Formula	Symmetry	Case	Method	Result	expt.
Ba3Pt7B2	C2/m	C substituting for B, 1 in 6	HSE	DOS near EF (about ±0.4 eV) 0.241 states/eV per atom	-
BeZnSn2As4	I-4, #82	-	PBEsol+D3(BJ)	electron band mass 0.03 m_0	-
Sc2Cu3Ga	R-3m, #166	Cd-on-Ga substitution, site fraction 1/4	N12	DOS near EF (about ±0.4 eV) 0.875 states/eV per atom	-
ScCoIn5	P4/mmm	neutral Sc-on-Co antisite, 28-atom cell	r²SCAN	DOS near EF (about ±0.4 eV) 0.491 states/eV per atom	-
ZrO2	Pca2_1, #29	-	r²SCAN	heat of formation -3.73 eV/atom	ZrO2 (phase not stated): formation enthalpy -3.8023 eV/atom (298 K)
stannite-type Cu2ZnGeTe4	-	Sn-on-Ge substitution, site fraction 1/4	GGA-PBEsol	ΔE_sub -0.23 eV	-
HgIrCl6	C2, #5	atomically thin sheet, N = 2 layers	r2SCAN+D3(BJ)	mean nearest-neighbour (NN) spacing 2.366 Å; vertical height h between the lowest and highest atoms 8.310 Å; average spacing between adjacent layers 5.577 Å	-
KICl2	C2/c	(001) surface, 4.3 Å film	r²SCAN	VBM depth below vacuum 6.65 eV	-